Calculated properties

Formula  System  Functional  Remark  Shortest bond from adsorbate Zn to surface Hf [Å]  Largest change in Zn-C bond length on adsorption [Å]
ZnEt2 adsorbed on amorphous HfO2 with 6.7 OH per nm²  coverage 0.84 per nm², intact  r²SCAN+rVV10  one small patch, and a learned potential made the glass  3.29  0.052